DFT results

| crystal | symmetry | functional | shear modulus [GPa] | Young's modulus [GPa] |
|---|---|---|---|---|
| Sc3FeC4 | Immm | r²SCAN | 128 | 308 |